## wurtzite GaN with 25% Mg and 25% Zr on the cation sublattice, stress-free, one quasi-random Ga24Mg12Zr12N48 cell, single domain
DFT-HSE06 results
remark: not checked against measurements
elastic constant C11: 256 GPa
elastic constant C12: 127 GPa
elastic constant C13: 113 GPa
elastic constant C33: 172 GPa
elastic constant C44: 78 GPa

## CCCC* → CCC* + C* on Si-terminated tetragonal MoSi2(112)
r²SCAN+rVV10//rev-vdW-DF2 results
remark: the same calculation in rev-vdW-DF2 missed its lab check
activation barrier from the adsorbed reactant: 1.77 eV